Task: estimate the HSEsol result for Ag2HgS3SiTe (Cm).
Answer: calculated band gap 1.04 eV

Task: estimate the mBJ result for a Ni substitutional on Fe (Ni_{Fe}) in FeZn4Zr (F-43m) (1/4 substitution).
Answer: calculated gap between filled and empty levels 0.000 eV

Q: What does TM give for a neutral vacant Ir site (Vac_{Ir}) in IrYZn4 (F-43m) (simulation box of 24 atoms)?
A: The largest spin moment on one atom is 0.069 μB.

Task: estimate the PBEsol result for a Pb substitutional on Ca (Pb_{Ca}) (4-fold site) in Ca5HSn3 (Fmmm) (1/20 substitution).
Answer: substitution energy 0.82 eV